DFT results

Compound  Space group  Case  expt.  Functional  Remark  Computed bandgap energy [eV]
Cs2SeO3  P321  -  -  GW (G0W0@r2SCAN)  -  6.56
cadmium indium oxide (CdIn2O4)  R3m  at the lattice parameters of CdGa2O4  -  r2SCAN+D3(BJ)  -  1.50
Co  Pm-3n  -  Co (phase not stated): band gap = 0 eV (a metal, no gap)  HSE06 hybrid DFT  -  0.00
MgS4W  P2/c  -  -  CAM-B3LYP  doubtful  2.75
Cr3N4Ta4W  Amm2  -  -  optB86b-vdW  -  0.00
S2Se8Sn3Zr2  P3m1  -  -  r2SCAN-L  -  0.67
CdI6K2Sn  R3  under biaxial strain of -2% in the (0001) plane  -  r2SCANh  -  1.96
Be2S3Te2Zn3  R3m  -  -  r2SCAN meta-GGA  -  1.11
ClMnO3  Cmc2_1  pressurized to 2 GPa  -  HISS  -  3.49
Cd2HgSTe4Zn2  P1  -  -  r2SCAN meta-GGA  -  0.91
LiRhSiZr  F-43m  -  -  HSE06 hybrid DFT  -  2.22
AlGa3P2As2  Cm  -  -  DFT-LDA  doubtful: the result may owe much to the strain of another method's geometry  1.08
Al3As7Ga3In  R3m  under biaxial strain of -1.5% in the (0001) plane  -  HSE06 hybrid DFT  -  1.26
CuSiY  P4/nmm  pressurized to 3 GPa  -  HSE06 hybrid DFT  -  0.00
FeGaTi2  F-43m  at the lattice parameters of Mn2FeGa  -  DFT (PBEsol)  -  0.00
AgCdInMgS4  Cm  -  -  HSEsol  -  1.43